orthorhombic W3NbSe8 (No. 25), -3% uniaxial strain along [100] by PBE+D3(BJ) → electronic density of states near the Fermi level (within about 0.4 eV) 0.283 states/eV per atom, strain energy Es 11.41 meV/atom, σ_uniaxial (tensile > 0) -6.110 GPa
Ba3ZrNb2O9 (P4/mmm) by DFT (PBEsol) → electronic density of states near the Fermi level (within about 0.4 eV) 0.176 states/eV per atom